Computed values

## HfBa2O4 (I4/mmm)
GGA-PBEsol results
ΔEf: -3.21 eV/atom

## Cd4Al6O13 (Iba2)
r²SCAN results
ΔEf: -2.46 eV/atom